Simulation summary

1L BiOCl contacted by W (110) was studied in r2SCAN+rVV10 (remark: the sheet didn't stay whole), where its unrelaxed W<sub>sep</sub> equals 0.617 J m⁻², its interlayer distance equals 2.53 Å, its contact work function equals 4.98 eV and its vacuum level change (sheet-covered minus bare surface) equals -0.682 eV.

Within r2SCAN+rVV10, Pbcn FeAl3Si2(100) on P-4m2 CdZnTe2(112) [zincblende (110)] (remark: this method failed a lab check: work of separation) is found to have an ideal work of separation (W<sub>sep</sub>) of 0.748 J m⁻².

Within r2SCAN+rVV10, Fm-3m Cu(111) on Fm-3m Xe(111) (remark: this method failed a lab check: work of separation) is found to have an ideal work of separation (W<sub>sep</sub>) of 0.243 J m⁻².

Within r2SCAN+rVV10, P63/mmc Mg(0001) on P21/c LaTaO4(100) (remark: this method failed a lab check: work of separation) is found to have an ideal work of separation (W<sub>sep</sub>) of 0.669 J m⁻².

Within r2SCAN+rVV10, VN (100) on Ti<sub>2</sub>N (210) is found to have an ideal work of separation (W<sub>sep</sub>) of 3.91 J m⁻², a smallest cross-interface atomic separation of 1.98 Å and a work function difference (film minus the substrate) of -0.295 eV.

Within HSE06 with r2SCAN's spin-orbit shift, the PdS<sub>2</sub>/HfS<sub>2</sub> vdW heterojunction is found to have a computed energy gap of the bottom layer of 2.01 eV and a computed energy gap of the top layer of 2.21 eV.

Within HSE06 with r2SCAN's spin-orbit shift, the WTeS/Mo<sub>x</sub>W<sub>1−x</sub>Te<sub>2</sub> (x = 0.25) vdW heterojunction is found to have a computed energy gap of the bottom layer of 1.22 eV and a computed energy gap of the top layer of 1.65 eV.

Within r2SCAN+rVV10 with HSE06 band edges, 1L WSe<sub>2</sub> contacted by TiC (100) (remark: this method failed a lab check: a barrier's change between two contacts, against spectra) is found to have an n-type SBH of 0.984 eV and a p-type SBH of 0.765 eV.

the interface of GaN with In<sub>x</sub>Ga<sub>1−x</sub>N (x = 0.125), strained to In<sub>0.125</sub>Ga<sub>0.875</sub>N (0001) was studied in HSE06 + SOC (remark: this method failed a lab check: barrier for holes), where its valence band offset of the first layer with respect to the second layer equals -0.0599 eV.

tetragonal HfO<sub>2</sub> (100) on Dy<sub>2</sub>O<sub>3</sub> (110) was studied in r2SCAN+rVV10 with HSE06 band edges (remark: 4f levels left out), where its valence band offset of the film with respect to the substrate equals 0.289 eV and its conduction band offset of the film with respect to the substrate equals 1.10 eV.

Within r2SCAN+rVV10, Nb (110) on Tb (10-11) is found to have an ideal work of separation (W<sub>sep</sub>) of 2.86 J m⁻², a smallest cross-interface atomic separation of 2.97 Å and a work function difference (film minus the substrate) of 1.40 eV.

Bi<sub>2</sub>SiO<sub>5</sub> (100) on HfS<sub>3</sub> (001) was studied in r2SCAN+rVV10, where its ideal work of separation (W<sub>sep</sub>) equals 0.306 J m⁻², its smallest cross-interface atomic separation equals 3.05 Å and its interface dipole (ID) equals 0.316 eV.

Within r2SCAN+rVV10, Li<sub>2</sub>O (111) on CuInS<sub>2</sub> (101) is found to have an ideal work of separation (W<sub>sep</sub>) of 0.488 J m⁻², a smallest cross-interface atomic separation of 2.07 Å and an interface dipole (ID) of -2.19 eV.

Within r2SCAN+rVV10, WSi<sub>2</sub> (110) on rhombohedral BaTiO<sub>3</sub> (11-20) (remark: this method failed a lab check: work of separation) is found to have an ideal work of separation (W<sub>sep</sub>) of 1.53 J m⁻².

Within r2SCAN+rVV10 with HSE06 band edges, the BN/WSi<sub>2</sub>N<sub>4</sub> vdW heterojunction is found to have a conduction band offset of the top layer with respect to the bottom layer of 1.90 eV.

cubic ZrO<sub>2</sub> (110) on SrO (100), lattice match 2 was studied in r2SCAN+rVV10 with HSE06 band edges, where its valence band offset of the film with respect to the substrate equals -0.515 eV and its conduction band offset of the film with respect to the substrate equals -0.294 eV.

Within r2SCAN+rVV10, Hf<sub>3</sub>Al<sub>3</sub>C<sub>5</sub> (0001) on NbPd<sub>3</sub> (001) is found to have an ideal work of separation (W<sub>sep</sub>) of 3.93 J m⁻², a smallest cross-interface atomic separation of 2.41 Å and a work function difference (film minus the substrate) of -1.11 eV.

Im-3m Cr(110) on Fm-3m Mg2Si(110) was studied in r2SCAN+rVV10 with HSE06 band edges (remark: this method failed a lab check: a barrier's change between two metals on one substrate), where its n-type SBH equals -0.260 eV and its p-type SBH equals 0.798 eV.

Th<sub>2</sub>N<sub>2</sub>Te (101) on NaCl (100), lattice match 2 was studied in r2SCAN+rVV10 with HSE06 band edges, where its valence band offset of the film with respect to the substrate equals 3.76 eV and its conduction band offset of the film with respect to the substrate equals -0.881 eV.

Within r2SCAN+rVV10 with HSE06 band edges, GeS on WSe2 is found to have a conduction band offset of the top layer with respect to the bottom layer of 0.422 eV.

Within r²SCAN, TlW on a-HfSiO<sub>4</sub> (remark: a learned potential made the glass) is found to have a workfunction of the detached gate metal of 3.67 eV and a rigid work of separation of 0.252 J m⁻².

Within HSE06 + SOC, the interface of AlAs with In<sub>x</sub>Ga<sub>1−x</sub>As (x = 0.125), strained to AlP<sub>0.75</sub>Sb<sub>0.25</sub> (001) is found to have a conduction band offset of the second layer with respect to the first layer of -0.218 eV, a valence band offset of the first layer with respect to the second layer of -0.638 eV, a computed energy gap of the first layer of 1.95 eV and a computed energy gap of the second layer of 1.10 eV.

Cu (111) on Mg<sub>4</sub>Ta<sub>2</sub>O<sub>9</sub> (0001) was studied in r2SCAN+rVV10 (remark: this method failed a lab check: work of separation), where its ideal work of separation (W<sub>sep</sub>) equals 0.776 J m⁻².

Within r2SCAN+rVV10 with HSE06 band edges, NiGe (101) deposited on As<sub>2</sub>Te<sub>3</sub> (100) (remark: this method failed a lab check: a barrier's change between two metals on one substrate) is found to have an n-type SBH of 0.0204 eV and a p-type SBH of 0.645 eV.

NiAl (110) on ZnP<sub>2</sub> (001) was studied in r2SCAN+rVV10, where its smallest cross-interface atomic separation equals 2.20 Å and its interface dipole (ID) equals 0.634 eV.

Experimentally, the interface of GaN with AlN has a valence band offset of 0.8 eV (in size, along [0001]) and a conduction band offset of 2.05 eV (in size, along [0001]). hexagonal GaN (10-10) on AlN (10-10) was studied in r2SCAN+rVV10 with HSE06 band edges, where its valence band offset of the film with respect to the substrate equals 0.785 eV and its conduction band offset of the film with respect to the substrate equals -1.66 eV.

ZnTiO<sub>3</sub> (10-14) on InP (110) was studied in r2SCAN+rVV10 with HSE06 band edges, where its valence band offset of the film with respect to the substrate equals -2.36 eV and its conduction band offset of the film with respect to the substrate equals 1.01 eV.

Within r2SCAN+rVV10, InGaAs<sub>2</sub> (100) [zincblende (110)] on Bi<sub>2</sub>Al<sub>4</sub>O<sub>9</sub> (100), lattice match 2 is found to have an ideal work of separation (W<sub>sep</sub>) of 0.717 J m⁻², a smallest cross-interface atomic separation of 2.06 Å and an interface dipole (ID) of 1.61 eV.

Within HSE06 with spin-orbit coupling where it matters, at 300 K, thortveitite-type dicalcium diarsenate is found to have a HSE06 density-of-states hole mass m<sub>dh</sub> of 5.83 m_e.

Within r2SCAN+rVV10, Pm-3m ScPt3(110) on Ia-3 La2O3(110) (remark: this method failed a lab check: work of separation) is found to have an ideal work of separation (W<sub>sep</sub>) of 2.17 J m⁻².

Within r2SCAN+rVV10, Mg (0001) on Ti<sub>3</sub>Al (0001) is found to have an ideal work of separation (W<sub>sep</sub>) of 2.41 J m⁻², a smallest cross-interface atomic separation of 2.66 Å and a work function difference (film minus the substrate) of -0.475 eV.

Within HSE06 + SOC, the interface of GaAs with Al<sub>0.5</sub>Ga<sub>0.5</sub>As<sub>0.1875</sub>P<sub>0.8125</sub>, strained to GaAs (001) is found to have a conduction band offset of the second layer with respect to the first layer of -0.0390 eV, a valence band offset of the first layer with respect to the second layer of 0.531 eV, a computed energy gap of the first layer of 1.30 eV and a computed energy gap of the second layer of 1.80 eV.